1. AlNb2Mo in Immm: HSE06 computed band gap 0.00 eV
2. trigonal Zr3SSe2Te3 in No. 156: HSE06 computed band gap 0.00 eV
3. monoclinic HfTiS3Se in No. 8, +5.4% shear deformation between [001] and [010]: r²SCANh computed band gap 0.84 eV
4. orthorhombic Pt4NiAl2Ru3 in No. 38, lattice parameters set to Pt4NiAl2Co3 values: HSE06 computed band gap 0.00 eV
5. tetragonal TaW6Ru in No. 123: HSE12s computed band gap 0.00 eV
6. wolframite-type magnesium wolframate, biaxially strained by +1% in the (001) plane: HSE06 computed band gap 4.87 eV [expt.: unstrained MgWO4 (wolframite, P2/c): band gap 4.06 eV (direct, optical absorption)]
7. tetragonal Zn8Si in No. 139: r2SCAN computed band gap 0.00 eV
8. tetragonal CoZr4N5 in No. 87: optB88-vdW (remark: not the ground state) computed band gap 0.00 eV